First-principles data

BEEF-vdW predicts that Hf3TiP4 in P2/c (remark: doubtful: it includes the strain energy of another functional's geometry) has a formation energy from the elements of -1.17 eV per atom.

HSE gives LaLuAl<sub>2</sub>O<sub>6</sub> (lanthanum lutetium aluminum oxide) in P4/mmm, tetragonal a formation energy from the elements of -3.33 eV per atom.

rVV10 predicts that CClN in P4/nmm has a formation energy from the elements of 0.22 eV per atom.

rev-vdW-DF2 gives WNbS<sub>4</sub> (tungsten niobium sulfide) in P-6m2, hexagonal a formation energy from the elements of -1.08 eV per atom.

vdW-DF-C09 gives K<sub>2</sub>CuAuI<sub>6</sub> (potassium copper gold iodide) in I4/mmm, tetragonal a formation energy from the elements of -1.02 eV per atom.

GAM gives W<sub>3</sub>OsS<sub>4</sub> (tungsten osmium sulfide) in P-1, triclinic (remark: doubtful: it includes the strain energy of another functional's geometry) a formation energy from the elements of 0.26 eV per atom.

r²SCAN predicts that MnIr<sub>4</sub>Ge<sub>6</sub> (manganese iridium germanide) in I-42m, tetragonal (remark: not the ground state) has a formation energy from the elements of -0.29 eV per atom.

r²SCAN gives MgInSnSb (magnesium indium tin antimonide) in P4mm, tetragonal a formation energy from the elements of -0.01 eV per atom.

PET-OMat-S (machine-learned potential) predicts that Mo4Mn5CrCo2 in C2/m has a formation energy from the elements of -0.07 eV per atom.

MS-PBEl predicts that Cr<sub>3</sub>GeP in Cmcm, orthorhombic (remark: doubtful: it includes the strain energy of another functional's geometry) has a formation energy from the elements of 0.12 eV per atom.

r²SCAN+rVV10 predicts that SrVAsO<sub>6</sub> in P312, trigonal (remark: doubtful: it includes the strain energy of another functional's geometry) has a formation energy from the elements of -2.41 eV per atom.

MACE-MPA-0 (machine-learned potential) gives Ge<sub>2</sub>Se<sub>3</sub> in R-3, rhombohedral (remark: doubtful: it includes the strain energy of another functional's geometry) a formation energy from the elements of -0.12 eV per atom.

MS0 predicts that In<sub>2</sub>Ga<sub>3</sub>AlAs<sub>6</sub> (indium gallium aluminum arsenide) in C2, monoclinic (C2 order with 36% unlike pairs) (remark: doubtful: it includes the strain energy of another functional's geometry) has a formation energy from the elements of -0.36 eV per atom.

MACE-MPA-0 (machine-learned potential) gives Mn2FePd6 in Fmmm (remark: not the ground state) a formation energy from the elements of -0.18 eV per atom.

PET-OMAD-S (machine-learned potential) predicts that SrIn intermetallic in Pm-3m, cubic has a formation energy from the elements of -0.45 eV per atom.

MACE-MPA-0 (machine-learned potential) predicts that Cd<sub>6</sub>MnTe<sub>7</sub> (cadmium manganese telluride) in R3m, rhombohedral has a formation energy from the elements of -0.44 eV per atom.